Simulation summary

unimolecular decomposition of YOF(g) to YO(g) and F(g)
functional: r2SCAN-D4//ωB97X-D3(BJ)
remark: not checked against measurements
BDE(0 K): 5.97 eV